Computed values

According to PBEsol + Boltzmann transport with a constant mean free path, NiHf6Sb2 (P-62m) (DFT-r2SCAN optimised crystal structure) (remark: the same calculation in r2SCAN missed its lab check; so anisotropic that a polycrystal's value can lie far from the mean) has an apparent carrier concentration from the magnitude of the mean Hall coefficient at 295 K of 0.355 ×10²² cm⁻³. At the LAK + Boltzmann transport with a constant mean free path level, Sn13Ni4Ca7 (P4/m) (DFT-r2SCAN optimised crystal structure) (remark: the same calculation in r2SCAN missed its lab check; so anisotropic that a polycrystal's value can lie far from the mean) shows an apparent carrier concentration from the magnitude of the mean Hall coefficient at 295 K of 0.541 ×10²² cm⁻³ and a Hall mobility at 295 K normalized to a 1 nm mean free path of 3.96 cm² V⁻¹ s⁻¹. According to HSE06 + Boltzmann transport with a constant mean free path, La2Zn3Ge6 (Cmcm) (r2SCAN structure, axes c < a < b) (remark: the same calculation in r2SCAN missed its lab check; so anisotropic that a polycrystal's value can lie far from the mean) has an apparent carrier concentration from the magnitude of the mean Hall coefficient at 295 K of 0.576 ×10²² cm⁻³ and a Hall mobility at 295 K normalized to a 1 nm mean free path of 2.31 cm² V⁻¹ s⁻¹. At the HSE06 + Boltzmann transport with a constant mean free path level, SnIrHf (P-62m) (DFT-r2SCAN optimised crystal structure) (remark: the same calculation in r2SCAN missed its lab check; so anisotropic that a polycrystal's value can lie far from the mean; numerically unsure, as it hardly conducts in one direction) shows an apparent carrier concentration from the magnitude of the mean Hall coefficient at 295 K of 0.138 ×10²² cm⁻³. According to r²SCAN + Boltzmann transport with a constant mean free path, HgIn (R-3m) (r2SCAN structure) (remark: this method missed its lab check; the bands' parts of the mean Hall coefficient nearly cancel, so unequal scattering could change even its sign) has an apparent carrier concentration from the magnitude of the mean Hall coefficient at 295 K of 16.0 ×10²² cm⁻³ and a Hall mobility at 295 K normalized to a 1 nm mean free path of 0.467 cm² V⁻¹ s⁻¹. According to r²SCAN + spin-orbit coupling + Boltzmann transport with a constant mean free path, mercury (R-3m) (DFT-r2SCAN optimised crystal structure) (remark: the same calculation in r2SCAN missed its lab check; the lattice has imaginary phonons at 295 K in one or more functionals) has an apparent carrier concentration from the magnitude of the mean Hall coefficient at 295 K of 7.18 ×10²² cm⁻³ and a Hall mobility at 295 K normalized to a 1 nm mean free path of 0.697 cm² V⁻¹ s⁻¹. According to r²SCAN + Boltzmann transport with a constant mean free path, Rh3LaB2 (P6/mmm) (DFT-r2SCAN optimised crystal structure) (remark: this method missed its lab check; so anisotropic that a polycrystal's value can lie far from the mean) has an apparent carrier concentration from the magnitude of the mean Hall coefficient at 295 K of 1.68 ×10²² cm⁻³ and a Hall mobility at 295 K normalized to a 1 nm mean free path of 3.46 cm² V⁻¹ s⁻¹. At the PBEsol + Boltzmann transport with a constant mean free path level, YNiC2 (Amm2) (r2SCAN structure, axes a < b < c) (remark: the same calculation in r2SCAN missed its lab check; the lattice has imaginary phonons at 295 K in one or more functionals; so anisotropic that a polycrystal's value can lie far from the mean) shows an apparent carrier concentration from the magnitude of the mean Hall coefficient at 295 K of 1.56 ×10²² cm⁻³ and a Hall mobility at 295 K normalized to a 1 nm mean free path of 1.94 cm² V⁻¹ s⁻¹. At the r²SCAN + Boltzmann transport with a constant mean free path level, In2Pt8As (P4/mmm) (DFT-r2SCAN optimised crystal structure) (remark: this method missed its lab check) shows an apparent carrier concentration from the magnitude of the mean Hall coefficient at 295 K of 0.804 ×10²² cm⁻³ and a Hall mobility at 295 K normalized to a 1 nm mean free path of 3.64 cm² V⁻¹ s⁻¹. At the LAK + Boltzmann transport with a constant mean free path level, YRh3Si2 (Imma) (r2SCAN structure, axes c < a < b) (remark: the same calculation in r2SCAN missed its lab check; so anisotropic that a polycrystal's value can lie far from the mean) shows an apparent carrier concentration from the magnitude of the mean Hall coefficient at 295 K of 0.356 ×10²² cm⁻³ and a Hall mobility at 295 K normalized to a 1 nm mean free path of 4.60 cm² V⁻¹ s⁻¹. At the HSE06 + Boltzmann transport with a constant mean free path level, δ-Al3Pd2 (P-3m1) (DFT-r2SCAN optimised crystal structure) (remark: the same calculation in r2SCAN missed its lab check) shows an apparent carrier concentration from the magnitude of the mean Hall coefficient at 295 K of 2.72 ×10²² cm⁻³ and a Hall mobility at 295 K normalized to a 1 nm mean free path of 1.60 cm² V⁻¹ s⁻¹. At the HSE06 + Boltzmann transport with a constant mean free path level, Rh4YB4 (P42/nmc) (DFT-r2SCAN optimised crystal structure) (remark: the same calculation in r2SCAN missed its lab check) shows an apparent carrier concentration from the magnitude of the mean Hall coefficient at 295 K of 4.06 ×10²² cm⁻³ and a Hall mobility at 295 K normalized to a 1 nm mean free path of 1.10 cm² V⁻¹ s⁻¹. According to HSE06 + Boltzmann transport with a constant mean free path, Al2Au3Sr (Pnma) (r2SCAN-optimized geometry with lattice parameters b < c < a) (remark: the same calculation in r2SCAN missed its lab check) has an apparent carrier concentration from the magnitude of the mean Hall coefficient at 295 K of 1.99 ×10²² cm⁻³ and a Hall mobility at 295 K normalized to a 1 nm mean free path of 1.42 cm² V⁻¹ s⁻¹. According to PBEsol + Boltzmann transport with a constant mean free path, Mo6CdS8 (R-3) (DFT-r2SCAN optimised crystal structure) (remark: the same calculation in r2SCAN missed its lab check) has an apparent carrier concentration from the magnitude of the mean Hall coefficient at 295 K of 6.88 ×10²² cm⁻³ and a Hall mobility at 295 K normalized to a 1 nm mean free path of 0.289 cm² V⁻¹ s⁻¹. At the r²SCAN + Boltzmann transport with a constant mean free path level, B2 YAu (Pm-3m) (r2SCAN structure) (remark: this method missed its lab check; the bands' parts of the mean Hall coefficient nearly cancel, so unequal scattering could change even its sign) shows an apparent carrier concentration from the magnitude of the mean Hall coefficient at 295 K of 9.25 ×10²² cm⁻³ and a Hall mobility at 295 K normalized to a 1 nm mean free path of 0.557 cm² V⁻¹ s⁻¹. At the r²SCAN + Boltzmann transport with a constant mean free path level, LaRuSi3 (I4mm) (r2SCAN structure) (remark: this method missed its lab check; the bands' parts of the mean Hall coefficient nearly cancel, so unequal scattering could change even its sign) shows an apparent carrier concentration from the magnitude of the mean Hall coefficient at 295 K of 4.78 ×10²² cm⁻³ and a Hall mobility at 295 K normalized to a 1 nm mean free path of 0.770 cm² V⁻¹ s⁻¹. At the r²SCAN + spin-orbit coupling + Boltzmann transport with a constant mean free path level, Rh7Mg4P6 (Im-3m) (DFT-r2SCAN optimised crystal structure) (remark: the same calculation in r2SCAN missed its lab check) shows an apparent carrier concentration from the magnitude of the mean Hall coefficient at 295 K of 0.634 ×10²² cm⁻³ and a Hall mobility at 295 K normalized to a 1 nm mean free path of 3.20 cm² V⁻¹ s⁻¹. At the LAK + Boltzmann transport with a constant mean free path level, CaAu (Cmcm) (r2SCAN structure, axes a < c < b) (remark: the same calculation in r2SCAN missed its lab check) shows an apparent carrier concentration from the magnitude of the mean Hall coefficient at 295 K of 9.37 ×10²² cm⁻³ and a Hall mobility at 295 K normalized to a 1 nm mean free path of 0.474 cm² V⁻¹ s⁻¹. According to LAK + Boltzmann transport with a constant mean free path, Ag7Ca2 (Cmcm) (r2SCAN-relaxed structure, b < a < c) (remark: the same calculation in r2SCAN missed its lab check) has an apparent carrier concentration from the magnitude of the mean Hall coefficient at 295 K of 1.57 ×10²² cm⁻³ and a Hall mobility at 295 K normalized to a 1 nm mean free path of 2.42 cm² V⁻¹ s⁻¹. At the r²SCAN + Boltzmann transport with a constant mean free path level, Sn4Au3Li (P63mc) (DFT-r2SCAN optimised crystal structure) (remark: this method missed its lab check; so anisotropic that a polycrystal's value can lie far from the mean) shows an apparent carrier concentration from the magnitude of the mean Hall coefficient at 295 K of 2.77 ×10²² cm⁻³ and a Hall mobility at 295 K normalized to a 1 nm mean free path of 1.12 cm² V⁻¹ s⁻¹. According to HSE06 + Boltzmann transport with a constant mean free path, ZrLiSe2 (P-3m1) (DFT-r2SCAN optimised crystal structure) (remark: the same calculation in r2SCAN missed its lab check; the lattice has imaginary phonons at 295 K in one or more functionals; so anisotropic that a polycrystal's value can lie far from the mean) has an apparent carrier concentration from the magnitude of the mean Hall coefficient at 295 K of 2.28 ×10²² cm⁻³ and a Hall mobility at 295 K normalized to a 1 nm mean free path of 1.52 cm² V⁻¹ s⁻¹. According to r²SCAN + Boltzmann transport with a constant mean free path, PbPdCa (P-62m) (DFT-r2SCAN optimised crystal structure) (remark: this method missed its lab check) has an apparent carrier concentration from the magnitude of the mean Hall coefficient at 295 K of 1.36 ×10²² cm⁻³ and a Hall mobility at 295 K normalized to a 1 nm mean free path of 2.23 cm² V⁻¹ s⁻¹. According to PBEsol + Boltzmann transport with a constant mean free path, Hf3Ge2 (P4/mbm) (DFT-r2SCAN optimised crystal structure) (remark: the same calculation in r2SCAN missed its lab check) has an apparent carrier concentration from the magnitude of the mean Hall coefficient at 295 K of 3.01 ×10²² cm⁻³ and a Hall mobility at 295 K normalized to a 1 nm mean free path of 1.38 cm² V⁻¹ s⁻¹. According to r²SCAN + spin-orbit coupling + Boltzmann transport with a constant mean free path, Ni3La7 (P63mc) (DFT-r2SCAN optimised crystal structure) (remark: the same calculation in r2SCAN missed its lab check) has an apparent carrier concentration from the magnitude of the mean Hall coefficient at 295 K of 2.52 ×10²² cm⁻³ and a Hall mobility at 295 K normalized to a 1 nm mean free path of 0.769 cm² V⁻¹ s⁻¹.